With hybrid DFT (HSE06), we obtain for a neutral F vacancy (V_F) (site 3 of 3) in orthorhombic FrY₂F₇ [Cmmm] (30-atom host supercell, chemical potentials taken from the elemental phases) (remark: doubtful: it includes the strain energy of another functional's geometry) a formation energy of 6.60 eV.
Calculations on the (1 0 1) face of tetragonal PtIn₂ [I4/mcm] (4.2 Å thin film) with AM05 yield a density of states within about 0.2 eV of the Fermi level of 0.626 states/eV per atom.
Calculations on the (0 0 1) face of orthorhombic BaMgS₂ [Pnma] (6.9 Å thin film) with DFT (r2SCAN) yield a surface energy of 0.61 J/m2.
With DFT-PBEsol, we obtain for triclinic In₇P₅Sb₂ [P1] a calculated gap between filled and empty levels of 0.000 eV.
With PET-OMat-S (machine-learned potential), we obtain for neutral Al on the Y site (Al_Y) in monoclinic YScAl₂N₄ [P2/m] (32-atom host supercell, chemical potentials taken from the elemental phases) a formation energy of 0.82 eV.
With hybrid DFT (HSE06), we obtain for orthorhombic CdHg₃SeTe₃ [Amm2] a calculated gap between filled and empty levels of 0.120 eV.
With r2SCAN+D3(BJ), we obtain for an isolated sheet of rhombohedral SbAt₃ [R3̄] (2-layer stack) a calculated smallest direct gap of 1.893 eV.
With r2SCAN+SOC, we obtain for monoclinic Sc₅SeS₅ [C2/m] a density of states within about 0.4 eV of the Fermi level of 0.378 states/eV per atom.
Calculations on tetragonal Sc₈AsP₃Sb₄ [I4/mmm] with DFT (r2SCAN) yield a volume of 22.4 Å³/atom.
With rev-vdW-DF2, we obtain for the (100) surface of CoNiCu [P4/nmm] (6.2 Å film) a density of states within about 0.2 eV of the Fermi level of 0.877 states/eV per atom, a spin polarisation near the Fermi level of -58.85 % and a largest spin moment on one atom of 1.823 μB.
Calculations on tetragonal Fe₄Co₃Pd [I4₁/amd] with EAM (force field) yield a lowest optical phonon at the zone centre (negative if imaginary) of 80.73 cm⁻¹.
With r2SCAN+rVV10, we obtain for the (110) surface of SiSn [I213] (10.1 Å film, hydrogen-capped) an ionization energy of 4.59 eV.
With DFT (r2SCAN), we obtain for a neutral Al vacancy (site 1 of 2) in YNi2Al3 [P6/mmm] (36-atom cell) a mean outward shift of the defect site's first shell of neighbours of -0.021 Å and a largest shift of a host atom of 0.081 Å.
Calculations on orthorhombic GeS [Amm2] with HISS yield a density of states within about 0.4 eV of the Fermi level of 0.028 states/eV per atom.
With DFT (r2SCAN), we obtain for the (1 1 0) face of orthorhombic VPd [Pnma] (5.9 Å thin film) (remark: doubtful) a spin polarisation near the Fermi level of 11.55 % and a largest spin moment on one atom of 2.453 μB.
Calculations on an isolated sheet of monoclinic NbAsSe₅ [P2₁/m] (thickness 1 layer) with r2SCAN+D3(BJ) yield a work function of 4.77 eV.
Calculations on the (1 0 0) face of ScAlO₃ perovskite (10.4 Å thin film) with mBEEF yield an electron affinity of 3.21 eV.
Calculations on a neutral Si vacancy (V_Si) in a sheet of SiP (64-atom simulation cell, P-rich chemical potentials) with r2SCAN+D3(BJ) yield a formation energy of 3.12 eV.
With DFT (r2SCAN), we obtain for Hf substituting for Ta (next to 7 Mo, 4 Ta and 3 W) in Ta4W2Mo3 [P-3m1] (6.25% Hf) a density of states within about 0.4 eV of the Fermi level of 0.651 states/eV per atom.
Calculations on the (100) surface of Nb2RhCo2 [P4/mbm] (6.7 Å film) with hybrid DFT (HSE06) (remark: doubtful: it includes the strain energy of another functional's geometry) yield a surface energy of 2.92 J/m2.
Calculations on tetragonal MgHf₂Ir₃ [P4/mmm] with DFT-PBEsol yield a volume of 16.4 Å³/atom.
With hybrid DFT (HSE06), we obtain for SrCu2As2 [P4/nmm] a density of states within about 0.2 eV of the Fermi level of 0.281 states/eV per atom.
With DFT (r2SCAN), we obtain for the (11-20) surface of PdAu2 [R-3m] (5.7 Å film) a work function of 5.05 eV.
With DD-RSH-CAM, we obtain for Zn substituting for Mn (Zn_Mn) in monoclinic SrMn₂F₆ [C2/m] (1 out of 8) (remark: not the ground state) a calculated widest gap near the Fermi level of 9.059 eV, a calculated gap between filled and empty levels of 9.059 eV, a net spin moment of the cell of 35 μB and a largest spin moment on one atom of 4.506 μB.
Calculations on Ca substituting for Sn in Sn2TiO4 [P42/mbc] (1 in 8) with DFT-PBEsol yield a lattice constant c of 5.952 Å, a mean distance from the doped site to its 3 nearest neighbours of 2.220 Å and a change in volume per atom of -1.797 %.
With DFT-PBEsol, we obtain for Bi substituting for Sb in La5Ni2Sb [Fmmm] (1 in 4) a density of states within about 0.4 eV of the Fermi level of 1.270 states/eV per atom.
With hybrid DFT (HSE06), we obtain for monoclinic Cu₂CdSnS₃Se [Cm] (remark: doubtful) a calculated widest gap near the Fermi level of 1.005 eV.
Calculations on rhombohedral KZn₄Bi₃ [R3̄m] with PET-OMat-S (machine-learned potential) yield a bulk modulus of 24 GPa.
Calculations on the (0 0 1) face of tetragonal MgIn₄Ga₄ [I4/mmm] (9.4 Å thin film) with DFT (LDA) (remark: doubtful) yield a density of states within about 0.2 eV of the Fermi level of 0.364 states/eV per atom.
Calculations on the (1 1 0) face of tetragonal LaRhP [I4₁md] (7.2 Å thin film) with r2SCAN+SOC yield a surface energy of 1.18 J/m2.
Calculations on In substituting for Sn (In_Sn) in tetragonal Mg₉GaSn₂ [P4/mmm] (1 out of 8) with hybrid DFT (HSE06) yield a density of states within about 0.4 eV of the Fermi level of 0.331 states/eV per atom.
Calculations on Se substituting for C (Se_C) (next to 6 Ta) in trigonal Ta₂Nb₃C₂N₃ [P3m1] (1 out of 8) with r2SCAN+SOC yield a density of states within about 0.4 eV of the Fermi level of 0.389 states/eV per atom.